When Ga5AlSb6 (P3m1) is calculated with DD-RSH-CAM, the calculated smallest direct gap is 0.802 eV.
We ran PET-OMAD-S (machine-learned potential) on Al₃InP₃Sb (Pmm2) and found that its lowest optical phonon at the zone centre (negative if imaginary) is 61.73 cm⁻¹.
When ZrCu2Ge (P63/mmc) is calculated with r2SCAN, the volume is 15 Å³ per atom.
We ran AM05 on Ga2Te5 (I4/m) and found that its volume is 31 Å³ per atom.